Computed values

When trigonal Ga4B2As5Sb (P3m1, trigonal) is calculated with DFT-r2SCAN, the elastic constant C44 is 45.06 GPa, the Poisson's ratio (Hill average) is 0.234, the Vickers hardness (empirical estimate) is 7.660 GPa, the longitudinal speed of sound in a polycrystal is 5.234 km/s, the transverse speed of sound in a polycrystal is 3.083 km/s and the elastic Debye temperature is 370.7 K.